Calculated properties

With r2SCAN+rVV10, we obtain for the (100) facet of RbNaHfTeO6 (F-43m) (remark: may be polar) a surface energy per unit area of 1.5 J m⁻².
With r2SCAN, we obtain for the (001) facet of K4MnGa3O8(OH)4 (P-4) (non-spin-polarized) a surface energy per unit area of 0.1 J m⁻².
Calculations on the (11-1) surface of Cs12P4O3Se5S8 (P1) with r2SCAN (remark: perhaps lowered by a distortion) yield a surface energy per unit area of 0.2 J m⁻².
With r2SCAN, we obtain for the (112) facet of MnSi (manganese silicide) (P4/mmm) a surface energy per unit area of 1.3 J m⁻².
Calculations on the (001) facet of alpha-Bi5O7I with r2SCAN+D4 yield a surface energy per unit area of 0.3 J m⁻².
Calculations on the (01-1) surface of Cu7Ge8Sb5S24 (P1) with r2SCAN+rVV10 (remark: may be polar) yield a surface energy per unit area of 0.4 J m⁻².
With r2SCAN+rVV10, we obtain for the (110) facet of BiAl3Te3 (C2221) a surface energy per unit area of 0.4 J m⁻².
With r2SCAN+rVV10, we obtain for the (101) surface of SnGeS3 (Pnma) a surface energy per unit area of 0.2 J m⁻².
With r2SCAN, we obtain for the (121) facet of Fe2AlB2 (Pbam) a surface energy per unit area of 2.6 J m⁻².
With r2SCAN+U, we obtain for the (111) facet of CuFe3O6 (Ia-3) (remark: may be polar) a surface energy per unit area of 1.0 J m⁻².
Calculations on the (001) facet of MnIrAl (I4/mmm) with r2SCAN yield a surface energy per unit area of 1.8 J m⁻².
Calculations on the (221) surface of Mo4Fe4GeSi3 (Pmn21) (no spin) with PBEsol yield a surface energy per unit area of 2.6 J m⁻².